Computed values

Q: What does GGA-PBEsol give for ScInN2 in R-3m, No. 166 (+1.6% strain applied along the [0001] axis)?
A: The unit-cell edge length a is 3.242 Å, the unit-cell edge length c is 15.82 Å, the density ρ is 6.499 g/cm³, the nearest-neighbor distance averaged over all atoms is 2.270 Å, the smallest first-neighbour distance of scandium is 2.251 Å and the longest Sc–neighbour distance in the first coordination sphere is 2.251 Å.

Q: What does PBE+D3(BJ) give for TeSe11 in C2, No. 5 (+2.4% isotropic strain within the (001) plane)?
A: The unit-cell edge length a is 14.49 Å, the lattice parameter b is 8.335 Å, the unit-cell edge length c is 5.137 Å, the density ρ is 5.333 g/cm³, the nearest-neighbor distance averaged over all atoms is 2.452 Å and the smallest first-neighbour distance of selenium is 2.427 Å.

Task: estimate the GGA-PBEsol result for Cd5Ga3 in Pmmm.
Answer: unit-cell edge length a 2.981 Å, lattice parameter b 4.158 Å, unit-cell edge length c 12.98 Å, density ρ 7.958 g/cm³, nearest-neighbor distance averaged over all atoms 2.981 Å and smallest first-neighbour distance of gallium 2.981 Å

Task: estimate the GGA-PBEsol result for rock-salt hafnium carbide.
Answer: unit-cell edge length a 4.605 Å, density ρ 12.96 g/cm³, nearest-neighbor distance averaged over all atoms 2.303 Å and d_min(Hf–any atom) 2.303 Å
As measured, HfC (Fm-3m) has a = 4.641 Å and a density of 12.7 g/cm³ (face-centred cubic, theoretical density).